Calculated properties

| Compound | Symmetry | Method | Intraband plasma frequency [eV] | r.m.s. Fermi speed [×10⁵ m/s] | ρ0λ product [×10⁻¹⁶ Ω m²] | Minimum unscreened plasma frequency [eV] | Largest principal plasma frequency [eV] | ρλ along the most favorable axis [×10⁻¹⁶ Ω m²] |
|---|---|---|---|---|---|---|---|---|
| Sr-Y-Mg-In compound SrYMgIn | P4mm | r2SCAN | 3.31 | 5.08 | 23.7 | 1.96 | 3.81 | 18.1 |